Simulation summary

crystal  symmetry  functional  result
Fr2ZnF4  I4/mmm, tetragonal  r2SCAN  electric field gradient Vzz at Fr 7.30 ×10²¹ V/m²; francium electric field gradient (EFG) asymmetry parameter 0.00; electric field gradient Vzz at Zn -6.73 ×10²¹ V/m²; zinc electric field gradient (EFG) asymmetry parameter 0.00; magnitude of the Zn quadrupole coupling constant 19.8 MHz; max. NQR freq. (Zn) 5.95 MHz
KOs2O6  P-1, triclinic  r2SCAN  mean atoms-in-molecules (AIM) basin volume for K 17.7 Å3; mean atoms-in-molecules (AIM) basin volume for Os 10.2 Å3; mean atoms-in-molecules (AIM) basin volume for O 12.2 Å3
Sr2VWO6  C2/m  r²SCAN+U  enthalpy of formation -2.9 eV atom⁻¹
Sr3Fe2O4Cl2  I4/mmm  r²SCAN+U  minimum Fe–O interatomic distance 2.01 angstrom; minimum Sr–O interatomic distance 2.62 angstrom; minimum Fe–Cl interatomic distance 2.97 angstrom